Simulation summary

Formula & System & Method & Remark & Radius of the largest void, to the nearest nucleus (at 18% strain) [Å] & Largest lateral slip between neighbouring atoms (at 18% strain) [Å] \\
\hline
substitutional Ni at the Σ5(210)[001] symmetric tilt grain boundary in fcc Cu & coverage of 1 Ni per 0.14 nm² of grain boundary, loaded in tension perpendicular to the boundary at 0 K without Poisson contraction, 30-site bicrystal supercell with a smallest lateral dimension of 3.6 Å and boundaries separated by 12 Å, strain referenced to the pristine bicrystal's length & r2SCAN & the boundary hardly binds this guest, so it's unlikely to reach this coverage; not fully relaxed & 2.8 & 1.1 \\